Relaxed structures from a DFT study of the reaction CH3CH2I* → CH3CHI* + H* on Ir(111) precovered with 3.1 acac per nm²

They can include metastable forms and reference structures, such as a clean host or a free molecule. Learned potentials proposed many of the starting structures, and made any amorphous part.

A slab (C25H35Ir150O10), relaxed in rev-vdW-DF2 with the first 100 atoms held:
220
Lattice="13.643 0 0 -6.8215 11.8152 0 0 0 30" pbc="T T F"
Ir 1.364 0.788 6
Ir 4.093 0.788 6
Ir 6.821 0.788 6
Ir 9.55 0.788 6
Ir 12.279 0.788 6
Ir 0 3.151 6
Ir 2.729 3.151 6
Ir 5.457 3.151 6
Ir 8.186 3.151 6
Ir 10.914 3.151 6
Ir -1.364 5.514 6
Ir 1.364 5.514 6
Ir 4.093 5.514 6
Ir 6.822 5.514 6
Ir 9.55 5.514 6
Ir -2.729 7.877 6
Ir 0 7.877 6
Ir 2.729 7.877 6
Ir 5.457 7.877 6
Ir 8.186 7.877 6
Ir -4.093 10.24 6
Ir -1.364 10.24 6
Ir 1.364 10.24 6
Ir 4.093 10.24 6
Ir 6.822 10.24 6
Ir 0 0 8.228
Ir 2.729 0 8.228
Ir 5.457 0 8.228
Ir 8.186 0 8.228
Ir 10.914 0 8.228
Ir -1.364 2.363 8.228
Ir 1.364 2.363 8.228
Ir 4.093 2.363 8.228
Ir 6.822 2.363 8.228
Ir 9.55 2.363 8.228
Ir -2.729 4.726 8.228
Ir 0 4.726 8.228
Ir 2.729 4.726 8.228
Ir 5.457 4.726 8.228
Ir 8.186 4.726 8.228
Ir -4.093 7.089 8.228
Ir -1.364 7.089 8.228
Ir 1.364 7.089 8.228
Ir 4.093 7.089 8.228
Ir 6.821 7.089 8.228
Ir -5.457 9.452 8.228
Ir -2.729 9.452 8.228
Ir 0 9.452 8.228
Ir 2.729 9.452 8.228
Ir 5.457 9.452 8.228
Ir 0 1.575 10.456
Ir 2.729 1.575 10.456
Ir 5.457 1.575 10.456
Ir 8.186 1.575 10.456
Ir 10.914 1.575 10.456
Ir -1.364 3.938 10.456
Ir 1.364 3.938 10.456
Ir 4.093 3.938 10.456
Ir 6.822 3.938 10.456
Ir 9.55 3.938 10.456
Ir -2.729 6.301 10.456
Ir 0 6.301 10.456
Ir 2.729 6.301 10.456
Ir 5.457 6.301 10.456
Ir 8.186 6.301 10.456
Ir -4.093 8.665 10.456
Ir -1.364 8.665 10.456
Ir 1.364 8.665 10.456
Ir 4.093 8.665 10.456
Ir 6.821 8.665 10.456
Ir -5.457 11.027 10.456
Ir -2.729 11.027 10.456
Ir 0 11.027 10.456
Ir 2.729 11.027 10.456
Ir 5.457 11.027 10.456
Ir 1.364 0.788 12.684
Ir 4.093 0.788 12.684
Ir 6.821 0.788 12.684
Ir 9.55 0.788 12.684
Ir 12.279 0.788 12.684
Ir 0 3.151 12.684
Ir 2.729 3.151 12.684
Ir 5.457 3.151 12.684
Ir 8.186 3.151 12.684
Ir 10.914 3.151 12.684
Ir -1.364 5.514 12.684
Ir 1.364 5.514 12.684
Ir 4.093 5.514 12.684
Ir 6.822 5.514 12.684
Ir 9.55 5.514 12.684
Ir -2.729 7.877 12.684
Ir 0 7.877 12.684
Ir 2.729 7.877 12.684
Ir 5.457 7.877 12.684
Ir 8.186 7.877 12.684
Ir -4.093 10.24 12.684
Ir -1.364 10.24 12.684
Ir 1.364 10.24 12.684
Ir 4.093 10.24 12.684
Ir 6.822 10.24 12.684
Ir -1.363 2.365 14.873
Ir 1.371 2.365 14.875
Ir 4.104 2.359 14.906
Ir 6.808 2.362 14.909
Ir 9.552 2.379 14.907
Ir -0.001 4.737 14.865
Ir 2.738 4.727 14.908
Ir 5.46 4.724 14.929
Ir 8.183 4.724 14.94
Ir 10.909 4.733 14.904
Ir -4.086 7.076 14.898
Ir -1.368 7.107 14.936
Ir 1.36 7.092 14.899
Ir 4.094 7.104 14.937
Ir 6.817 7.068 14.924
Ir -5.445 9.439 14.897
Ir -2.729 9.433 14.944
Ir 2.73 9.451 14.938
Ir 5.452 9.457 14.902
Ir -4.076 11.805 14.895
Ir -1.367 11.796 14.934
Ir 1.358 11.804 14.912
Ir 4.092 11.811 14.897
Ir 6.817 11.814 14.881
Ir 0.001 9.437 14.953
Ir 8.209 1.574 17.035
Ir 6.825 8.678 17.035
Ir -5.478 11.052 17.044
Ir 0.004 1.592 17.065
Ir 2.677 1.572 17.056
Ir 5.447 1.583 17.146
Ir 10.937 1.601 17.055
Ir -1.334 3.921 17.055
Ir 1.332 3.923 17.055
Ir 4.062 3.928 17.082
Ir 6.82 3.946 17.128
Ir 9.544 3.907 17.128
Ir -2.696 6.27 17.142
Ir -0.007 6.261 17.059
Ir 2.716 6.29 17.12
Ir 5.46 6.319 17.127
Ir 1.37 8.632 17.126
Ir -4.14 8.673 17.089
Ir 4.104 8.697 17.122
Ir -2.765 11.045 17.122
Ir 0.008 11.051 17.114
Ir 2.718 11.052 17.104
Ir 5.477 11.053 17.132
Ir 8.208 6.338 17.186
Ir -1.36 8.672 17.221
C 8.982 6.889 19.125
O -4.459 8.268 19.071
O 3.939 3.673 19.233
O 9.784 3.92 19.245
C -3.25 6.231 19.184
O 5.2 6.224 19.214
C 2.77 6.251 19.206
O -3.031 10.787 19.219
O 0.121 10.928 19.196
C 5.377 1.758 19.306
O 6.868 3.659 19.264
O 1.436 8.267 19.319
O 4.37 8.859 19.34
C 5.29 11.081 19.267
O 2.894 11.366 19.257
C -1.382 9.037 19.35
C 10.866 0.014 19.548
H 2.452 5.222 19.48
C 4.108 2.458 19.574
C 6.55 2.539 19.742
H 6.156 11.597 19.7
H 5.374 0.764 19.766
C 10.38 4.903 19.77
C 4.131 6.288 19.847
H -2.596 6.882 19.778
C 1.749 7.155 19.807
C 5.197 9.704 19.77
C -2.591 9.786 19.845
H -1.295 8.103 19.922
C -0.328 9.975 19.873
H 10.174 1.923 20.237
H 7.107 7.009 20.168
H 3.016 0.757 20.332
H 2.111 2.313 20.339
H 7.911 5.446 20.34
C 8.08 6.53 20.291
H 11.939 1.672 20.411
H 7.88 1.078 20.505
C 10.953 1.192 20.476
C 3.09 1.84 20.494
H 7.142 9.329 20.509
C 7.375 1.991 20.869
H -1.491 4.568 20.882
H -0.069 6.843 20.917
C 6.112 9.359 20.91
C 1.013 6.696 21.047
C -2.572 4.673 21.085
H 8.128 2.725 21.181
H 8.54 6.879 21.238
C -3.148 9.559 21.224
H -4.216 9.81 21.23
H 1.208 5.638 21.261
C 4.231 6.229 21.347
H 5.877 8.384 21.346
C 0.105 9.968 21.317
H 1.203 10.017 21.351
H 10.804 0.83 21.514
H 3.414 2.012 21.541
H -3.014 8.519 21.547
H 10.721 3.752 21.567
H 6.738 1.701 21.721
H 3.634 5.384 21.726
H 5.277 6.1 21.651
H 6.079 10.143 21.683
H -2.705 5.531 21.759
H 3.827 7.152 21.792
H -0.282 10.873 21.814
H 1.327 7.295 21.918
H -0.254 9.088 21.861
H -2.633 10.217 21.948
